DFT results

At the ωB97X-D3(BJ) level, the exchange reaction GaF3(g) + In(CH3)3(g) → Ga(CH3)F2(g) + In(CH3)2F(g) shows a Ga-F distance (reacting bond in the first reactant) of 1.73 Å, a Ga-F Mayer bond order (reacting bond in the first reactant) of 1.06, a Hirshfeld charge on the Ga in the first reactant of 0.83 e, a In-C distance (reacting bond in the second reactant) of 2.15 Å, a In-C Mayer bond order (reacting bond in the second reactant) of 1.03 and a Hirshfeld charge on the In in the second reactant of 0.60 e.